compound, case, theory, remark, result
tungsten vacancy on Si-terminated C11b WSi₂(112), top atoms shifted to the lowest form found in the cut's own cell, RPBE, the same calculation in r2SCAN missed its lab check on pure metals' adatoms; its lowest form is Si vacancy plus W vacancy plus Si adatom; a lower path may exist; may depend on the cell's size; this form of the face wouldn't be stable in equilibrium; may not be converged with the cell's size, "diffusion activation energy Q = E_f + E_m along [111̄], stoichiometric crystal at 300 °C 5.17 eV; activation energy Q for diffusion transverse to [111̄], formation plus migration, at exact stoichiometry and 300 °C 5.07 eV"
amorphous In-Zn oxide (In:Zn = 1:2), "O atom (bonded to 3 Zn at 1.87 to 1.92 Å), defect-free, quenched sample 5", DFT (r2SCAN), such values missed their lab check; a learned potential made the glass, C_Q (e²qQ/h) of ¹⁷O 2.43 MHz; quadrupolar asymmetry parameter η_Q 0.38
"P-doped silica glass (PSG, atomic P/Si = 1/8, Si₃₂P₄O₇₄ supercell)", "reaction P-O + CH3OH → P-OCH3 + H-O of one molecule with one P-O bond, mean over 3 typical bonds", r²SCAN+rVV10, this method missed its lab check on reaction energies; the glass is a bond-switching model; at some sites the search may have missed a lower form, reaction energy relative to the gas-phase molecule and the pristine glass (negative = exothermic) 0.32 eV
N on O's site near the interface of amorphous Al2O3 on amorphous InGaZnO4, "1.8 Å into the amorphous InGaZnO4 from interface 2, at a site bonded to 2 In + 2 Zn", DFT (r2SCAN), one site in one model; the glass itself may hold the carrier; includes a wider rearrangement of the stack; not converged with the cell's size; an unsure charge correction; the same calculation in HSE06 missed its lab check, (+5/+4) charge transition level above the VBM of amorphous InGaZnO₄ 1.10 eV; (+4/-1) charge transition level above the VBM of amorphous InGaZnO₄ 1.19 eV